Simulation summary

With scalar-relativistic r2SCAN, we obtain for an isolated system of one neutral carbon atom and one neutral chlorine atom (lowest electronic state found, positive if the Cl end is positive) a dipole moment (1.4 Å apart) of 2.60 D.
Calculations on Cr on N's site in free-standing monolayer h-BN with dielectric-dependent range-separated hybrid r2SCAN (remark: such values missed their lab check) yield a transition level above valence band (+2/+1) of 0.51 eV, a transition level relative to the vacuum level (+2/+1) of -7.34 eV, a transition level above valence band (+1/0) of 2.97 eV, a transition level relative to the vacuum level (+1/0) of -4.87 eV, a transition level above valence band (0/-1) of 5.97 eV and a transition level relative to the vacuum level (0/-1) of -1.88 eV.
With harmonic transition-state theory on RPBE//rev-vdW-DF2, we obtain for cyclo[C(CH$_2$CH$_3$)(SiCl$_3$)CHCHCHCH]* → cyclo[C(CH$_2$CH$_3$)(SiCl$_2$)CHCHCHCH]* + Cl* on Ru/Si-terminated CsCl-type RuSi(110) a log10 of the backward rate constant in s⁻¹ (300 °C, per site at unit coverages) of -3.4 and a log10 of the reaction probability per collision from the gas (300 °C) of -25.4.
With a collision-limit estimate on CCSD(T)//PBE0-D3(BJ), we obtain for the gas-phase reaction [ZnCl(OtBu)]2 → 2 ZnCl(OtBu) (remark: not checked against measurements) a log10 of an upper bound on the high-pressure rate constant in s⁻¹ (200 °C) of -4.5, a log10 of an upper bound on the high-pressure rate constant in s⁻¹ (300 °C) of -0.3 and a log10 of an upper bound on the high-pressure rate constant in s⁻¹ (400 °C) of 2.6.